DFT results

Task: estimate the r2SCAN+rVV10 result for wurtzite Al0.67Sc0.33N doped with 8.33% Ga on the cation sites (biaxially strained (+2%) (0001) film, single Al28Sc16Ga4N48 SQS, coherent polarization reversal through the layered hexagonal phase).
Answer: V/N_cation at the transition state 21.30 Å^3, ratio of lattice constants c/a at the transition state 1.330 and computed electronic band gap (at the transition state) 1.87 eV